Computed values

[r2SCAN] MgZn4Se5 (space group I-4): V/N = 23 A^3/atom